Compound  Case  Theory  Remark  E − 0.25 E(perovskite SrHfO3) − 0.75 E(perovskite SrSnO3) [meV per formula unit]
8-formula-unit SrHfO3 perovskite supercell with 6 Sn substituted for Hf  single SQS, relaxed to zero stress  PBEsol  not checked against measurements  -25.9